{"formula": "mercury palladium sulfide HgPdS2", "sg": "Pnnm, #58", "xc": "r2SCAN+rVV10", "calculated density [g/cm³]": 7.19, "E_hull (compound itself excluded from the hull) [meV/atom]": 42, "cohesive energy (E_coh) [eV atom⁻¹]": 3.15}
{"formula": "cubic perovskite lead metagermanate", "xc": "r2SCAN meta-GGA", "calculated density [g/cm³]": 9.57, "E_hull (compound itself excluded from the hull) [meV/atom]": 166, "cohesive energy (E_coh) [eV atom⁻¹]": 4.49, "observed": "PbGeO3 (phase not stated): density 6.54 g/cm³ (single crystal)"}
{"formula": "Cs2SbAs2", "sg": "Fmmm, #69", "xc": "r2SCAN meta-GGA", "calculated density [g/cm³]": 4.09, "E_hull (compound itself excluded from the hull) [meV/atom]": 12, "cohesive energy (E_coh) [eV atom⁻¹]": 2.49}
{"formula": "Ir2BeGa intermetallic", "sg": "Fm-3m, #225", "case": "nonmagnetic calculation", "xc": "r2SCAN meta-GGA", "calculated density [g/cm³]": 15.48, "cohesive energy (E_coh) [eV atom⁻¹]": 5.75, "density of states at the Fermi energy [per eV per atom]": 0.19}
{"formula": "LaScB2O6", "sg": "P-31c, #163", "xc": "DFT (PBE)", "calculated density [g/cm³]": 4.14, "cohesive energy (E_coh) [eV atom⁻¹]": 7.00}
{"formula": "AcUC2H", "sg": "Imma, #74", "xc": "DFT (PBE)", "calculated density [g/cm³]": 9.93, "E_hull (compound itself excluded from the hull) [meV/atom]": 220, "cohesive energy (E_coh) [eV atom⁻¹]": 5.62, "density of states at the Fermi energy [per eV per atom]": 0.30}
{"formula": "rubidium thallium mercury bromide RbTlHg2Br6", "sg": "P2_1/m, #11", "xc": "r2SCAN+rVV10", "calculated density [g/cm³]": 5.99, "E_hull (compound itself excluded from the hull) [meV/atom]": 22, "cohesive energy (E_coh) [eV atom⁻¹]": 2.28}
{"formula": "sodium manganese phosphide Na10Mn13P12", "sg": "Pmm2, #25", "xc": "r2SCAN meta-GGA", "calculated density [g/cm³]": 3.32, "E_hull (compound itself excluded from the hull) [meV/atom]": 30, "cohesive energy (E_coh) [eV atom⁻¹]": 3.33}